According to vdW-DF3-opt2, TiPt2S2Se4 (No. 164) (+1% biaxial strain in the (0001) plane) has a density of electronic states g(E) within roughly 0.2 eV on either side of the Fermi level of 0.345 states/eV per atom.

At the r2SCAN-L level, CuCr5Se8 (No. 216) shows a calculated bandgap of 0.0 eV.